BSi<sub>2</sub>Sb (No. 122) / r²SCAN / bulk modulus 98 GPa
TaNbWZn (I4/mmm) / GGA-PBEsol / bulk modulus 205 GPa
ordered In<sub>0.75</sub>Al<sub>0.25</sub>P<sub>0.5</sub>Sb<sub>0.5</sub> (No. 156) / GGA-PBEsol / bulk modulus 55 GPa
MoPt<sub>2</sub>Cu (No. 123) / GGA-PBEsol / bulk modulus 255 GPa
IrCu (P4/nmm) / DFT-LDA / bulk modulus 273 GPa
BeCd3STe3 (R3m) / GGA-PBEsol / bulk modulus 48 GPa
Hf2NbAlC4 (Pmmm) / PET-OMAD-S (machine-learned potential) / bulk modulus 234 GPa
MnGa<sub>2</sub>SO<sub>3</sub> (No. 1) / GGA-PBEsol (remark: not the ground state) / bulk modulus 76 GPa
TaMoGe2Si2 (Amm2) / PET-MAD-S 1.6 (machine-learned potential) / bulk modulus 162 GPa
Ca2LaSc (P4mm) / HSE / bulk modulus 24 GPa
MgAl<sub>2</sub>Se<sub>4</sub> (No. 82) / Hartree-Fock / bulk modulus 40 GPa
CsLi<sub>2</sub>TeI (No. 107) / GGA-PBEsol / bulk modulus 15 GPa
Ti<sub>2</sub>CuC (No. 194) / GGA-PBEsol / bulk modulus 146 GPa
Be<sub>2</sub>CuScTe<sub>4</sub> (No. 121) / GGA-PBEsol / bulk modulus 54 GPa
marcasite FeS2 (Pnnm) / GGA-PBEsol / bulk modulus 174 GPa [measured: bulk modulus 146.5 GPa (marcasite, 298 K, DAC XRD compression)]
ordered BaSr<sub>0.5</sub>Ca<sub>3.5</sub>Cd (No. 107) / GGA-PBEsol / bulk modulus 18 GPa
cubic perovskite BaNbO<sub>3</sub> (No. 221), at 15 GPa / DFT-LDA / bulk modulus 265 GPa
cubic antiperovskite Ca<sub>3</sub>NBi / PET-OMAD-S (machine-learned potential) / bulk modulus 59 GPa
CsNaHgSe2 (I-4m2) / GGA-PBEsol / bulk modulus 22 GPa
SrPbF<sub>6</sub> (No. 148) / SG4 / bulk modulus 7 GPa
Pt2ZnCu5 (I4/mmm) / GGA-PBEsol / bulk modulus 194 GPa
Mg2SiGeO6 (C2/m) / DFT-LDA / bulk modulus 202 GPa
ordered ScTe<sub>1.75</sub>Se<sub>0.25</sub> (No. 1) / PET-OMat-S (machine-learned potential) / bulk modulus 29 GPa
ordered KNa<sub>0.5</sub>Li<sub>0.5</sub>S<sub>0.5</sub>Se<sub>0.5</sub> (No. 25) / WC / bulk modulus 26 GPa